First-principles data

cyclo[CCHCH2CHCHCHCHCH]_ad + O_ad → cyclo[CCCH2CHCHCHCHCH]_ad + OH_ad on the (111) surface of Cu by rev-vdW-DF2 => C-H bond length in the transition state (breaking bond) 1.38 angstrom, length of the forming H-O bond in the transition state 1.29 angstrom, transition-state imaginary-mode wavenumber with immobile slab atoms, sign dropped 1504 cm⁻¹, net Bader charge of the adsorbate at the transition state -1.35 e, change in forward activation energy on including zero-point energy -0.16 eV
amorphous SiO2 with 4.1 F per nm², with adsorbed BCl3, adsorbed as the whole molecule, 0.69 per square nanometre by HSE06-D3//r2SCAN+rVV10 (remark: not checked against measurements; one small patch, and a learned potential made the glass; the surface is metastable, as it has a lower form; at best metastable, as a reacted form is lower in r2SCAN+rVV10) => electronic adsorption energy ΔE_ads, exothermic negative -0.55 eV
third transition state in the aqueous cleavage of the Si-Si bond of SiF-Si across the dimer of a nine-atom cage cut from Si(100) and capped with H (a cluster model of silicon) by OH⁻, 3 further explicit waters, etchant at 1 mol/L, associative path; at this point: H transfer by B3LYP-D4/C-PCM => Si-Si bond distance (bond to the leaving group) 3.943 angstrom, imaginary frequency magnitude 969 cm⁻¹
amorphous Si3N4 with 4.3 NH2 and 4.3 NH per nm², MoF6 adsorbed on a full inhibitor layer of acetic acid (bound by AcOH + NH2* → C2H3O2* + NH3; 4.3 per nm²), 1.16 nm² cell by transition-state theory on optB88-vdW//r2SCAN+rVV10 (remark: not checked against measurements; one patch of a glass that a learned potential made; the slab has a lower form; with estimated vibrations) => Arrhenius activation energy of molecular desorption at 400 °C 0.55 eV, base-10 logarithm of the rate constant for desorption of the intact molecule in s⁻¹ at 250 °C 10.0, base-10 logarithm of the rate constant for desorption of the intact molecule in s⁻¹ at 400 °C 11.2, base-10 logarithm of the rate constant for desorption of the intact molecule in s⁻¹ at 550 °C 11.9
non-crystalline Ga-Zn oxide of metal composition Ga:Zn = 1:5, O atom (bonded to 1 Ga and 2 Zn at 1.82 to 1.97 Å) (the lower in coupling of 2 such), quenched sample no. 1, free of defects by HSE06 on r2SCAN geometries (remark: such values missed their lab check; a learned potential made the glass) => C_Q (e²qQ/h) of ¹⁷O 5.38 MHz
gas-phase reaction cyclo[C(CH3)(SiI3)CHCHCHCH] → cyclo[C(CH2)CHCHCHCH] + SiHI3 by ωB97M-V//PBE0-D3(BJ) (remark: this method missed its lab check on main-group barriers) => enthalpy of activation at 298 K for a single step 328.4 kJ mol⁻¹
the aqueous cleavage of the Si-N bond of Si(OH)2-NH in the ring Si(OH)2NH(SiH2NH) (a cluster model of silicon nitride) by water (helped by H3PO4), 3 further explicit waters, etchant at 1 mol/L, associative path by LC-ωPBE-D3(BJ)/SMD//B3LYP-D4 (remark: this method missed its lab check; ωB97M-V's Si-N barriers are far below those from measured etch rates) => Gibbs free energy barrier at 25 °C (largest rise from the reactants or any preceding minimum) 12.5 kJ mol⁻¹, lg(k/s⁻¹) per bond from Eyring theory at 25 °C and c(etchant) = 1 mol/L 10.6
removal of a neutral NH2 fragment from MoCl(NH2)⁺ in vacuum to leave MoCl⁺ by ωB97M-V//ωB97X-D3(BJ) (remark: not checked against measurements) => 0 K dissociation energy 3.68 eV
alpha-Al2O3 in R-3c, migration of the Be_Al–Va_Al pair, path: the lowest for long-range travel within one plane, charge -4 by DFT (PBEsol) (remark: the pair may not be bound; a rival form or path lies close; not checked against measurements) => activation volume for migration (positive when the barrier increases with pressure) 5.6 Å3, dE_m/dε for in-plane biaxial strain, (001) plane (ε > 0 in tension) -56 meV/%, minimum strain derivative of the migration barrier over orientations, uniaxial stress along [100] (tensile strain positive) -53 meV/%, upper limit over orientations of the slope of hopping barrier versus tensile strain, uniaxial loading along [100] 38 meV/%
In2O3 with an amorphous structure, O atom (bonded to 4 In at 2.18 to 2.31 Å) (the lower in coupling of 2 such), quenched sample no. 4, free of defects by r2SCAN with semicore states (remark: such values missed their lab check; a learned potential made the glass) => C_Q (e²qQ/h) of ¹⁷O -1.69 MHz
TiSi2 in Fddd, Al_Ti center, lattice parameters ordered a < b < c by RPBE (remark: not checked against measurements) => E_f − E_f,min for Al sites, Ti-rich limit bounded by zero native defect formation energy 3.33 eV, E_f − E_f,min for Al sites, Si-rich limit bounded by zero native defect formation energy 0.00 eV, ΔE_f relative to the most stable Al site (midpoint chemical potentials) 0.81 eV
Si(100)-(2×1), with one NH2 and one H on each dimer, and every NH2 on the same side of the row, reaction N-H* + SiH2Cl2 → N-SiH2Cl* + HCl (first ligand exchange), 1.18 nm² cell by ωB97M-V//r2SCAN+rVV10 with a CCSD(T) cluster correction (remark: not checked against measurements) => energy of adsorption before reaction, with negative values for bound states -0.34 eV, reaction energy from separated reactants to separated products 0.01 eV, energy of reaction from isolated reactants to adsorbed products, before any product desorbs -0.20 eV, desorption energy of the gas-phase product 0.21 eV
amorphous MoO3, OH coverage 4.1 nm⁻² (native MoOx model), reaction Ru(tmm)(CO)3 → Ru(tmm)(CO)2* + CO (Ru(tmm)(CO)3 = tricarbonyl(trimethylenemethane)ruthenium) at a full inhibitor layer of acetic acid (bound by AcOH + OH* → C2H3O2* + H2O; 4.1 per nm²), supercell area of 1.46 nm² by rev-vdW-DF2//r2SCAN+rVV10 (remark: not checked against measurements; from a constrained structure, not a true saddle; one patch of a glass that a learned potential made; the reference layer relaxed to a lower form) => transition-state energy relative to the separated reactants 1.24 eV, ΔE_TS = E_TS(with inhibitor) − E_TS(without inhibitor), best site on each surface 0.03 eV
gaseous SiCl3N(CH3)2 by ωB97X-D3(BJ) => total dipole moment 2.63 D
a Ge dangling bond (backed by three Ge) near the interface of GeO2 on Ge(001), 1.5 Å into the Ge from interface 2, Fermi level at the VBM of Ge, against H2 molecules by r2SCAN meta-GGA (remark: one site in one model; not checked against measurements) => formation energy of the charge state 0 defect from the hydrogen-passivated site 0.77 eV, formation energy of the charge state -1 defect from the hydrogen-passivated site 0.60 eV
gaseous ZrHCl3⁺, doublet, rearranged, cation of: trichlorohydridozirconium by ωB97X-D3(BJ) => Hirshfeld partial charge on zirconium 0.79 e, Hirshfeld partial charge on hydrogen 0.21 e, minimum Hirshfeld charge on a single Cl atom -0.08 e, most positive Cl net atomic charge by Hirshfeld partitioning 0.17 e, Hirshfeld atomic spin population of zirconium 0.93, Hirshfeld atomic spin population of hydrogen 0.01